{"formula": "Cu2HfIn", "sg": "Fm-3m", "xc": "TASK", "remark": "not checked against measurements", "G/A (ballistic) across (001) [×10¹⁵ S/m²]": 0.554, "G/A (ballistic) across (110) [×10¹⁵ S/m²]": 0.587, "G/A (ballistic) across (111) [×10¹⁵ S/m²]": 0.629, "direction-averaged specific Sharvin conductance [×10¹⁵ S/m²]": 0.594}
{"formula": "reaction Ru(cymene)(tmm)* → Ru(CH2C(CH)CH2)(cymene)* + H* on Ru(0001) precovered with 10.1 H per nm²", "case": "1.59 nm² cell, cymene: p-cymene, tmm: trimethylenemethane", "xc": "r2SCAN+rVV10//rev-vdW-DF2", "remark": "the same calculation in rev-vdW-DF2 missed its lab check on clean surfaces' barriers; the search may have missed a lower arrangement of the layer; any barrier to entering the layer is left out", "transition-state energy referenced to the vapour-phase reactant [eV]": -1.39}
{"formula": "IGZO", "sg": "P2/m, No. 10", "case": "nearest-neighbor W_In–Zn_Ga pair, with its cations ordered, in its lowest form at each charge", "xc": "DD-r2SCAN", "remark": "the supercell may bias an open shell's anisotropy; not checked against measurements", "lowest diagonal component of the elastic dipole tensor in its principal axes, for charge state +1 and a Fermi level at the valence band edge (positive if it swells the crystal) [eV]": -1.0, "intermediate principal value of the elastic dipole tensor (positive = expansive) for charge state +1, Fermi level at the VBM [eV]": 3.2, "largest principal value of the elastic dipole tensor in charge state +1 with the Fermi level at the VBM (positive for lattice expansion) [eV]": 7.2}
{"formula": "the intermediate in the aqueous cleavage of the Si-N bond of Si(OH)3-N(SiH3)2 (a cluster model of silicon nitride) by water (helped by HF)", "case": "3 further explicit waters, etchant at 1 mol/L, associative path; at this point: adduct", "xc": "B3LYP-D4/C-PCM", "Si–N(leaving group) distance [Å]": 2.010}
{"formula": "amorphous SiO2 with 4.1 OH per nm²", "case": "C atom (in a molecule with no bond to the surface; bonded to 3 H and N; one of 2 alike) of intact adsorbed HNMe2, coverage 0.69 per nm²", "xc": "HSE06 ΔSCF on r2SCAN+rVV10 geometries", "remark": "not checked against measurements; one small patch, and a learned potential made the glass; the surface is metastable, as it has a lower form; at best metastable, as a reacted form is lower", "core-level C 1s binding-energy shift (relative to C bonded to 3 H and N in gaseous HNMe2) [eV]": 0.06}
{"formula": "aqueous [B(H2PO4)(OH)2(H2O)]", "case": "tetrahedral, singlet, ligand bound by 1 phosphoryl O, protonated at phosphoryl O ×2; ligand, in any protonation state: phosphate", "xc": "B3LYP-D4/C-PCM with 12 explicit outer waters", "avg. d(B–O_phosphoryl) [Å]": 1.497, "average boron–hydroxide bond distance [Å]": 1.429, "average B–OH₂ bond length [Å]": 1.565, "no. of H-bonds donated to outer H₂O": 6, "hydrogen-bond number N_HB (donor: outer waters, acceptor: solute)": 7}
{"formula": "gas-phase reaction NbOCl3 → NbOCl2 + Cl", "xc": "r2SCAN-D4//PBE0-D3(BJ)", "remark": "not checked against measurements", "bond dissociation energy at 298 K (as an enthalpy) [kJ mol⁻¹]": 450.0}
{"formula": "polar orthorhombic (Pca21) HfO2", "case": "(011) film at +1% biaxial strain, uniform polarization reversal with the polar and spacer layers swapping roles", "xc": "LDA", "remark": "not checked against measurements", "barrier height for polarization switching [meV per formula unit]": 85.9, "P_s along c (ΔP/2) [μC/cm2]": 54.7}